compound, space group, case, method, remark, substitution energy [eV]
CInY2Zr, P4/mmm, "Cd_In, on 1 of 6 sublattice sites", DFT-PBEsol, -, 0.88
Mn3FeAl4, P4/mmm, "Ga substituting for Fe, 1 in 4", MACE-MPA-0 (machine-learned potential), -, 1.05
reidite (O4SiZr), -, "Au_Zr, on 1 of 8 sublattice sites", SCAN+rVV10, doubtful: it includes the strain energy of another functional's geometry, 14.46
AgAu4, C2/m, "In_Au, on 1 of 24 sublattice sites", hybrid DFT (HSE06), doubtful: it includes the strain energy of another functional's geometry, -0.51
Ge4Ni6Pt, P3m1, "Sb_Ge (site 1 of 4), on 1 of 12 sublattice sites", DFT (r2SCAN), -, -0.23
B2S4Sr, Cc, "Bi_S (site 2 of 4), on 1 of 24 sublattice sites", DFT (r2SCAN), -, 3.73
B2 CoGa, Pm-3m, "Sn_Ga, on 1 of 16 sublattice sites", DFT (r2SCAN), doubtful: it includes the strain energy of another functional's geometry, 0.91
Hf2Si, I4/mcm, "Ru_Hf, on 1 of 16 sublattice sites", OFR2, doubtful: it includes the strain energy of another functional's geometry, 0.91
ordered Cd0.25Hg0.75Se, I-42m, "Ga_Cd, on 1 of 4 sublattice sites", DFT-PBEsol, -, 0.25
BLaNi4, P6/mmm, "Ga_B, on 1 of 6 sublattice sites", PET-OMAD-S (machine-learned potential), -, 0.97
Y4AlS3, Cmmm, "Cd substituting for Al, 1 in 4", r2SCAN+SOC, doubtful: it includes the strain energy of another functional's geometry, 0.36
Ni9TaZn2, P4/mmm, "Ga_Zn, on 1 of 8 sublattice sites", SOGGA, doubtful: it includes the strain energy of another functional's geometry, -0.91
ordered Sn0.3125Ge0.4375Si0.25, P3m1, "Sb_Sn (next to 3 Si and 1 Sn), on 1 of 15 sublattice sites", DFT-PBEsol, -, 0.66
Nb4Mo3Rh, Pmmm, "Hf substituting for Nb (next to 4 Mo and 4 Rh), 1 in 16", DFT-PBEsol, -, -0.51
Ag4SrZn, P-6m2, "Pd_Ag (8-fold site), on 1 of 24 sublattice sites", hybrid DFT (HSE06), -, -0.84
Ca2Nb3O8, C2/m, "Bi_Nb (site 2 of 2), on 1 of 6 sublattice sites", SCAN+rVV10, doubtful: it includes the strain energy of another functional's geometry, 4.70